DFT results

compound & symmetry & theory & shear modulus G [GPa] & Young's modulus of elasticity [GPa] \\
\hline
OsSiAsP & Pnma & DFT (r2SCAN) & 126 & 304 \\
Tl$_4$TiO$_4$ & #88 & r2SCAN+rVV10 & 5.7 & 14.7 \\
manganese monoboride & #63 & DFT (PBEsol) & 186 & 456 \\
Ti$_8$VB$_{18}$ & #191 & DFT (r2SCAN) & 265 & 596 \\
Cd$_4$ZnS$_5$ & #160 & r2SCAN+rVV10 & 18 & 49 \\
LiMgOF & #62 & DFT (r2SCAN) & 61 & 148 \\
PbSbF$_7$ & #14 & DFT (r2SCAN) & 9 & 23 \\
Li$_2$Sc$_6$Sb$_3$Se$_6$ & #162 & DFT (PBEsol) & 25 & 64 \\